Computed values

| Formula | System | Method | Remark | Energy of the final state relative to the neutral passivated site alone and a hole at the valence edge of Si0.75Ge0.25 [eV] |
|---|---|---|---|---|
| germanium dangling bond with three silicon neighbors near the interface between SiO2 and relaxed Si0.75Ge0.25(001) | 0.5 Å into the Si0.75Ge0.25 from interface 2, total charge +1, reaction: Ge-H → bare Ge + H in a nearby bond | DFT-r2SCAN | one path at one site in one model; the products have a lower arrangement; the same calculation in HSE06 missed its lab check | 1.93 |